Relaxed structures from a DFT study of Ga on Mo's site at the ⟨100⟩ edge dislocation in Mo (Im-3m)

They can include metastable forms and reference structures, such as a clean host or a free molecule. Learned potentials proposed many of the starting structures, and made any amorphous part.

The defect in the dipole's cell (GaMo587), relaxed in PBEsol with the first 380 atoms held:
588
Lattice="33.1361 0 0 0.0801 30.9729 2.2131 0 0 8.8525" pbc="T T T"
Mo 2.434 0.115 2.214
Mo 15.677 0.063 2.215
Mo 5.752 0.269 2.214
Mo 12.323 0.321 2.215
Mo 9.05 0.395 2.215
Mo 17.471 2.063 2.214
Mo 0.67 2.172 2.214
Mo 3.99 2.324 2.214
Mo 14.122 2.3 2.215
Mo 7.349 2.524 2.214
Mo 10.694 2.629 2.215
Mo 22.416 4.029 2.215
Mo 25.617 4.036 2.215
Mo 19.206 4.133 2.215
Mo 28.83 4.128 2.214
Mo 15.973 4.303 2.215
Mo 32.056 4.253 2.214
Mo 2.166 4.386 2.214
Mo 5.458 4.538 2.214
Mo 12.685 4.525 2.216
Mo 8.857 4.796 2.215
Mo 24.039 6.228 2.215
Mo 20.884 6.273 2.215
Mo 27.196 6.273 2.215
Mo 17.724 6.394 2.215
Mo 30.359 6.372 2.214
Mo 0.39 6.494 2.215
Mo 3.573 6.622 2.215
Mo 11.289 6.626 2.218
Mo 14.548 6.554 2.215
Mo 6.757 6.777 2.215
Mo 19.416 8.543 2.215
Mo 22.511 8.459 2.215
Mo 25.614 8.457 2.215
Mo 28.721 8.528 2.214
Mo 31.82 8.642 2.214
Mo 16.344 8.687 2.215
Mo 1.76 8.773 2.214
Mo 13.34 8.846 2.216
Mo 4.787 8.926 2.214
Mo 7.712 9.121 2.216
Mo 10.466 9.086 2.216
Mo 21.018 10.728 2.215
Mo 24.078 10.677 2.214
Mo 27.144 10.715 2.214
Mo 30.202 10.817 2.214
Mo 17.98 10.856 2.215
Mo 0.104 10.951 2.214
Mo 14.979 11.032 2.215
Mo 3.113 11.105 2.214
Mo 12.019 11.245 2.215
Mo 6.087 11.284 2.215
Mo 9.059 11.44 2.216
Mo 22.566 12.93 2.214
Mo 25.606 12.921 2.214
Mo 19.54 13.039 2.215
Mo 28.644 13.005 2.214
Mo 31.664 13.139 2.214
Mo 16.539 13.212 2.215
Mo 1.531 13.295 2.214
Mo 13.554 13.409 2.215
Mo 4.524 13.46 2.214
Mo 7.526 13.598 2.215
Mo 10.556 13.59 2.215
Mo 18.055 15.391 2.215
Mo 33.128 15.487 2.214
Mo 2.993 15.645 2.214
Mo 15.066 15.583 2.214
Mo 6.005 15.781 2.215
Mo 9.036 15.83 2.215
Mo 12.066 15.757 2.214
Mo 1.456 17.835 2.215
Mo 13.58 17.935 2.214
Mo 4.477 17.969 2.215
Mo 10.555 18.044 2.214
Mo 7.514 18.054 2.215
Mo 2.918 20.157 2.215
Mo 12.102 20.246 2.214
Mo 5.977 20.26 2.215
Mo 9.043 20.297 2.214
Mo 4.4 22.446 2.214
Mo 13.705 22.431 2.213
Mo 7.506 22.517 2.214
Mo 10.61 22.515 2.213
Mo 2.761 24.602 2.214
Mo 5.925 24.702 2.214
Mo 9.081 24.747 2.214
Mo 12.236 24.702 2.214
Mo 4.29 26.847 2.214
Mo 13.915 26.841 2.214
Mo 7.504 26.938 2.214
Mo 10.705 26.945 2.214
Mo 2.599 28.945 2.214
Mo 5.874 29.08 2.214
Mo 12.366 29.101 2.214
Mo 9.124 29.161 2.214
Mo 0.778 0.038 4.427
Mo 4.091 0.192 4.427
Mo 13.983 0.196 4.428
Mo 7.407 0.346 4.428
Mo 10.68 0.395 4.428
Mo 32.161 2.1 4.427
Mo 2.322 2.247 4.427
Mo 15.801 2.174 4.428
Mo 5.661 2.414 4.427
Mo 12.339 2.514 4.428
Mo 9 2.595 4.428
Mo 20.811 4.069 4.428
Mo 27.222 4.077 4.428
Mo 17.583 4.215 4.428
Mo 30.44 4.188 4.428
Mo 0.538 4.319 4.428
Mo 14.342 4.405 4.428
Mo 3.791 4.456 4.427
Mo 7.144 4.661 4.428
Mo 10.455 4.899 4.429
Mo 22.459 6.238 4.428
Mo 25.615 6.241 4.428
Mo 19.301 6.326 4.428
Mo 28.774 6.317 4.427
Mo 31.938 6.432 4.428
Mo 16.128 6.475 4.428
Mo 1.97 6.557 4.427
Mo 12.932 6.615 4.43
Mo 5.148 6.69 4.428
Mo 8.415 6.878 4.427
Mo 24.06 8.447 4.428
Mo 20.96 8.493 4.428
Mo 27.167 8.486 4.428
Mo 17.872 8.609 4.428
Mo 30.271 8.582 4.427
Mo 0.225 8.705 4.427
Mo 3.281 8.844 4.428
Mo 14.824 8.769 4.429
Mo 11.86 8.926 4.429
Mo 6.259 9.002 4.428
Mo 9.098 9.301 4.43
Mo 22.546 10.692 4.428
Mo 25.611 10.685 4.427
Mo 19.496 10.786 4.428
Mo 28.675 10.76 4.427
Mo 16.474 10.94 4.428
Mo 31.725 10.88 4.427
Mo 1.613 11.026 4.427
Mo 13.495 11.123 4.428
Mo 4.602 11.191 4.428
Mo 7.555 11.398 4.428
Mo 10.557 11.389 4.429
Mo 24.086 12.912 4.427
Mo 21.05 12.973 4.428
Mo 27.127 12.953 4.427
Mo 18.036 13.118 4.428
Mo 30.156 13.068 4.427
Mo 0.031 13.216 4.427
Mo 15.046 13.31 4.428
Mo 3.028 13.378 4.427
Mo 6.022 13.54 4.428
Mo 12.062 13.508 4.428
Mo 9.043 13.622 4.428
Mo 31.628 15.407 4.428
Mo 16.56 15.487 4.427
Mo 1.492 15.567 4.427
Mo 4.498 15.715 4.428
Mo 13.567 15.676 4.427
Mo 7.518 15.821 4.428
Mo 10.553 15.811 4.428
Mo 2.965 17.906 4.428
Mo 15.084 17.856 4.427
Mo 5.994 18.022 4.428
Mo 12.071 18.002 4.427
Mo 9.035 18.062 4.428
Mo 4.446 20.214 4.428
Mo 13.624 20.189 4.427
Mo 7.51 20.289 4.427
Mo 10.575 20.283 4.427
Mo 2.85 22.392 4.428
Mo 5.954 22.488 4.427
Mo 9.06 22.527 4.427
Mo 12.161 22.481 4.427
Mo 4.346 24.657 4.427
Mo 7.506 24.734 4.427
Mo 10.661 24.736 4.427
Mo 2.68 26.786 4.427
Mo 5.898 26.898 4.427
Mo 12.31 26.905 4.427
Mo 9.107 26.956 4.427
Mo 4.24 29.016 4.427
Mo 14.005 29.014 4.428
Mo 7.503 29.132 4.427
Mo 10.745 29.151 4.428
Mo 2.434 0.115 6.641
Mo 15.677 0.063 6.641
Mo 5.753 0.269 6.64
Mo 12.323 0.321 6.641
Mo 9.05 0.395 6.641
Mo 17.471 2.063 6.641
Mo 0.67 2.172 6.641
Mo 3.99 2.324 6.64
Mo 14.122 2.3 6.641
Mo 7.349 2.524 6.641
Mo 10.694 2.629 6.641
Mo 22.416 4.029 6.641
Mo 25.617 4.036 6.641
Mo 19.206 4.133 6.641
Mo 28.83 4.128 6.641
Mo 15.973 4.303 6.641
Mo 32.056 4.253 6.641
Mo 2.166 4.386 6.641
Mo 5.458 4.538 6.64
Mo 12.685 4.525 6.642
Mo 8.857 4.797 6.641
Mo 24.039 6.228 6.641
Mo 20.884 6.273 6.641
Mo 27.196 6.273 6.641
Mo 17.724 6.394 6.641
Mo 30.359 6.372 6.64
Mo 0.39 6.494 6.641
Mo 3.573 6.622 6.641
Mo 11.289 6.626 6.643
Mo 14.548 6.554 6.642
Mo 6.757 6.777 6.641
Mo 19.416 8.543 6.641
Mo 22.511 8.459 6.641
Mo 25.614 8.457 6.641
Mo 28.721 8.528 6.641
Mo 31.82 8.642 6.64
Mo 16.344 8.687 6.642
Mo 1.76 8.773 6.64
Mo 13.34 8.846 6.643
Mo 4.787 8.926 6.641
Mo 7.712 9.121 6.642
Mo 10.466 9.086 6.643
Mo 21.018 10.728 6.641
Mo 24.078 10.677 6.641
Mo 27.144 10.715 6.64
Mo 30.202 10.817 6.64
Mo 17.98 10.856 6.641
Mo 0.104 10.951 6.64
Mo 14.979 11.032 6.641
Mo 3.113 11.105 6.64
Mo 12.019 11.245 6.641
Mo 6.087 11.284 6.641
Mo 9.059 11.44 6.642
Mo 22.566 12.93 6.641
Mo 25.606 12.921 6.64
Mo 19.54 13.039 6.641
Mo 28.644 13.005 6.64
Mo 31.664 13.139 6.64
Mo 16.539 13.212 6.641
Mo 1.531 13.295 6.64
Mo 13.554 13.409 6.641
Mo 4.524 13.46 6.64
Mo 7.526 13.598 6.641
Mo 10.556 13.59 6.641
Mo 18.055 15.391 6.641
Mo 33.128 15.487 6.64
Mo 2.993 15.645 6.641
Mo 15.066 15.583 6.64
Mo 6.005 15.781 6.641
Mo 9.036 15.83 6.641
Mo 12.066 15.757 6.641
Mo 1.456 17.835 6.641
Mo 13.58 17.935 6.64
Mo 4.477 17.969 6.641
Mo 10.555 18.044 6.64
Mo 7.514 18.054 6.641
Mo 2.918 20.157 6.641
Mo 12.102 20.246 6.64
Mo 5.977 20.26 6.641
Mo 9.043 20.297 6.64
Mo 4.4 22.446 6.641
Mo 13.705 22.431 6.64
Mo 7.506 22.517 6.64
Mo 10.61 22.515 6.64
Mo 2.761 24.602 6.641
Mo 5.925 24.702 6.64
Mo 9.081 24.747 6.64
Mo 12.236 24.702 6.64
Mo 4.29 26.847 6.64
Mo 13.915 26.841 6.64
Mo 7.504 26.938 6.64
Mo 10.705 26.945 6.64
Mo 2.599 28.945 6.64
Mo 5.874 29.08 6.64
Mo 12.366 29.101 6.641
Mo 9.124 29.161 6.64
Mo 0.778 0.038 8.854
Mo 4.091 0.192 8.854
Mo 13.983 0.196 8.854
Mo 7.407 0.346 8.854
Mo 10.68 0.395 8.855
Mo 32.161 2.1 8.854
Mo 2.322 2.247 8.854
Mo 15.801 2.174 8.855
Mo 5.661 2.414 8.854
Mo 12.339 2.514 8.855
Mo 9 2.595 8.855
Mo 20.811 4.069 8.854
Mo 27.222 4.077 8.854
Mo 17.583 4.215 8.854
Mo 30.44 4.188 8.854
Mo 0.538 4.319 8.854
Mo 14.341 4.405 8.855
Mo 3.791 4.456 8.854
Mo 7.144 4.661 8.855
Mo 10.456 4.897 8.856
Mo 22.459 6.238 8.855
Mo 25.615 6.241 8.855
Mo 19.301 6.326 8.855
Mo 28.774 6.317 8.854
Mo 31.938 6.432 8.855
Mo 16.128 6.475 8.855
Mo 1.97 6.557 8.854
Mo 12.932 6.615 8.857
Mo 5.148 6.69 8.855
Mo 8.415 6.878 8.854
Mo 24.06 8.447 8.855
Mo 20.96 8.493 8.855
Mo 27.167 8.486 8.854
Mo 17.872 8.609 8.855
Mo 30.271 8.582 8.854
Mo 0.225 8.705 8.854
Mo 3.281 8.844 8.854
Mo 14.824 8.769 8.856
Mo 11.86 8.926 8.856
Mo 6.259 9.002 8.855
Mo 9.098 9.301 8.856
Mo 22.546 10.692 8.854
Mo 25.611 10.685 8.854
Mo 19.496 10.786 8.855
Mo 28.675 10.76 8.854
Mo 16.474 10.94 8.855
Mo 31.725 10.88 8.854
Mo 1.613 11.026 8.854
Mo 13.495 11.123 8.855
Mo 4.602 11.192 8.854
Mo 7.555 11.398 8.854
Mo 10.557 11.389 8.855
Mo 24.086 12.912 8.854
Mo 21.05 12.973 8.854
Mo 27.127 12.953 8.854
Mo 18.036 13.118 8.855
Mo 30.156 13.068 8.854
Mo 0.031 13.216 8.854
Mo 15.046 13.31 8.855
Mo 3.028 13.378 8.854
Mo 6.022 13.54 8.855
Mo 12.062 13.508 8.855
Mo 9.043 13.622 8.855
Mo 31.628 15.407 8.854
Mo 16.56 15.487 8.854
Mo 1.492 15.567 8.854
Mo 4.498 15.715 8.855
Mo 13.567 15.676 8.854
Mo 7.518 15.821 8.855
Mo 10.553 15.811 8.854
Mo 2.965 17.906 8.854
Mo 15.084 17.856 8.854
Mo 5.994 18.022 8.855
Mo 12.071 18.002 8.854
Mo 9.035 18.062 8.854
Mo 4.446 20.214 8.854
Mo 13.624 20.189 8.854
Mo 7.51 20.289 8.854
Mo 10.575 20.283 8.854
Mo 2.85 22.392 8.854
Mo 5.954 22.488 8.854
Mo 9.06 22.527 8.854
Mo 12.161 22.481 8.854
Mo 4.346 24.657 8.854
Mo 7.506 24.734 8.854
Mo 10.661 24.736 8.853
Mo 2.68 26.786 8.854
Mo 5.898 26.898 8.854
Mo 12.31 26.905 8.854
Mo 9.107 26.956 8.854
Mo 4.24 29.016 8.854
Mo 14.005 29.014 8.854
Mo 7.503 29.132 8.854
Mo 10.745 29.151 8.854
Mo 24.001 1.822 2.215
Mo 20.754 1.888 2.214
Mo 27.247 1.887 2.215
Mo 30.519 2.025 2.214
Mo 24.085 15.144 2.213
Mo 21.057 15.218 2.214
Mo 27.116 15.191 2.213
Mo 30.129 15.328 2.214
Mo 22.567 17.386 2.21
Mo 25.597 17.371 2.213
Mo 28.601 17.509 2.214
Mo 19.568 17.563 2.214
Mo 31.592 17.678 2.215
Mo 16.582 17.763 2.214
Mo 24.072 19.536 2.214
Mo 21.11 19.722 2.21
Mo 27.045 19.677 2.217
Mo 18.145 19.938 2.214
Mo 30.014 19.864 2.215
Mo 33.019 20.024 2.215
Mo 15.141 20.118 2.214
Mo 25.448 21.825 2.23
Mo 22.677 21.871 2.196
Mo 28.348 22.048 2.217
Mo 19.791 22.115 2.213
Mo 31.362 22.202 2.216
Mo 1.301 22.334 2.215
Mo 16.78 22.287 2.213
Mo 26.332 24.199 2.188
Mo 21.804 24.282 2.237
Mo 29.545 24.347 2.211
Mo 18.577 24.415 2.212
Mo 32.727 24.482 2.216
Mo 15.4 24.58 2.213
Mo 24.117 26.169 2.192
Mo 20.47 26.443 2.23
Mo 27.634 26.41 2.213
Mo 30.941 26.585 2.214
Mo 1.059 26.722 2.214
Mo 17.166 26.668 2.215
Mo 22.41 28.402 2.236
Mo 25.733 28.421 2.209
Mo 29.106 28.635 2.215
Mo 19.012 28.68 2.215
Mo 32.439 28.799 2.214
Mo 15.655 28.908 2.215
Mo 24.072 30.592 2.217
Mo 20.789 30.685 2.219
Mo 27.355 30.687 2.211
Mo 17.439 30.912 2.215
Mo 30.675 30.852 2.215
Mo 22.379 1.835 4.428
Mo 25.622 1.839 4.428
Mo 19.112 1.97 4.425
Mo 28.879 1.954 4.427
Mo 24.016 4.021 4.428
Mo 22.568 15.164 4.427
Mo 25.603 15.152 4.427
Mo 19.554 15.298 4.428
Mo 28.624 15.255 4.427
Mo 24.081 17.35 4.427
Mo 27.103 17.427 4.427
Mo 21.061 17.464 4.427
Mo 30.097 17.592 4.428
Mo 18.076 17.662 4.427
Mo 33.091 17.758 4.428
Mo 22.575 19.581 4.426
Mo 25.571 19.568 4.427
Mo 19.63 19.84 4.427
Mo 28.528 19.774 4.427
Mo 31.513 19.948 4.428
Mo 16.648 20.034 4.427
Mo 1.397 20.094 4.428
Mo 24.027 21.685 4.425
Mo 21.27 22.01 4.426
Mo 26.862 21.956 4.426
Mo 29.836 22.13 4.427
Mo 18.301 22.199 4.426
Mo 32.893 22.271 4.428
Mo 15.25 22.365 4.426
Mo 24.67 24.113 4.428
Mo 20.189 24.329 4.426
Mo 27.915 24.277 4.427
Mo 31.127 24.419 4.428
Mo 1.174 24.544 4.427
Mo 16.999 24.498 4.427
Mo 13.822 24.648 4.427
Mo 22.556 26.149 4.427
Mo 25.927 26.31 4.428
Mo 29.297 26.505 4.428
Mo 18.809 26.564 4.427
Mo 32.572 26.655 4.428
Mo 15.542 26.758 4.427
Mo 24.094 28.373 4.427
Mo 20.756 28.502 4.427
Mo 27.432 28.541 4.428
Mo 30.781 28.719 4.428
Mo 17.326 28.798 4.427
Mo 0.953 28.873 4.427
Mo 22.437 30.612 4.428
Mo 25.711 30.617 4.428
Mo 19.128 30.792 4.427
Mo 29.018 30.77 4.428
Mo 32.335 30.932 4.427
Mo 24.002 1.821 6.641
Mo 20.753 1.888 6.641
Mo 27.247 1.889 6.641
Mo 30.516 2.023 6.641
Mo 24.085 15.143 6.641
Mo 21.056 15.218 6.64
Mo 27.116 15.191 6.641
Mo 30.129 15.328 6.641
Mo 22.567 17.386 6.643
Mo 25.597 17.371 6.641
Mo 28.601 17.508 6.642
Mo 19.568 17.563 6.64
Mo 31.592 17.678 6.641
Mo 16.582 17.763 6.64
Mo 24.073 19.535 6.638
Mo 21.11 19.722 6.643
Mo 27.045 19.677 6.636
Mo 18.145 19.938 6.639
Mo 30.014 19.864 6.641
Mo 33.019 20.024 6.641
Mo 15.141 20.118 6.64
Mo 25.448 21.825 6.621
Mo 28.349 22.048 6.638
Mo 19.791 22.116 6.638
Mo 31.362 22.202 6.64
Mo 1.301 22.334 6.64
Mo 16.78 22.287 6.64
Mo 21.806 24.282 6.614
Mo 29.545 24.347 6.644
Mo 18.577 24.415 6.641
Mo 32.726 24.482 6.639
Mo 15.4 24.58 6.64
Mo 20.469 26.442 6.624
Mo 27.634 26.41 6.643
Mo 30.941 26.585 6.641
Mo 1.059 26.722 6.64
Mo 17.166 26.669 6.64
Mo 22.41 28.402 6.618
Mo 25.733 28.422 6.647
Mo 29.106 28.635 6.641
Mo 19.011 28.68 6.638
Mo 32.439 28.799 6.641
Mo 15.655 28.908 6.64
Mo 24.072 30.592 6.638
Mo 20.789 30.686 6.636
Mo 27.355 30.687 6.645
Mo 17.44 30.912 6.64
Mo 30.675 30.852 6.641
Mo 22.677 21.869 6.655
Mo 26.332 24.198 6.667
Mo 24.117 26.168 6.664
Mo 22.379 1.835 8.853
Mo 25.621 1.839 8.853
Mo 19.112 1.97 8.856
Mo 28.879 1.954 8.855
Mo 24.016 4.021 8.854
Mo 22.567 15.164 8.853
Mo 25.604 15.152 8.853
Mo 19.555 15.3 8.854
Mo 28.623 15.256 8.853
Mo 24.08 17.353 8.853
Mo 27.103 17.433 8.853
Mo 21.062 17.469 8.853
Mo 30.097 17.594 8.854
Mo 18.074 17.663 8.853
Mo 33.092 17.758 8.855
Mo 22.588 19.608 8.853
Mo 25.57 19.571 8.853
Mo 19.635 19.847 8.853
Mo 28.523 19.783 8.854
Mo 31.512 19.947 8.854
Mo 16.65 20.034 8.853
Mo 1.398 20.094 8.854
Mo 24.102 21.714 8.851
Mo 21.282 22.024 8.852
Mo 26.887 21.96 8.853
Mo 29.854 22.119 8.854
Mo 18.301 22.196 8.852
Mo 32.898 22.271 8.854
Mo 15.249 22.366 8.853
Mo 20.19 24.328 8.852
Ga 23.976 24.297 8.857
Mo 27.976 24.271 8.854
Mo 31.139 24.415 8.854
Mo 1.177 24.544 8.853
Mo 17.007 24.5 8.853
Mo 13.824 24.649 8.853
Mo 22.243 26.313 8.852
Mo 25.894 26.263 8.853
Mo 29.303 26.511 8.854
Mo 18.825 26.567 8.853
Mo 32.572 26.654 8.854
Mo 15.548 26.759 8.853
Mo 24.068 28.4 8.854
Mo 20.717 28.544 8.853
Mo 27.416 28.526 8.854
Mo 30.779 28.722 8.854
Mo 17.329 28.798 8.854
Mo 0.954 28.873 8.854
Mo 22.437 30.606 8.854
Mo 25.707 30.614 8.854
Mo 19.12 30.799 8.854
Mo 29.015 30.771 8.854
Mo 32.335 30.932 8.854
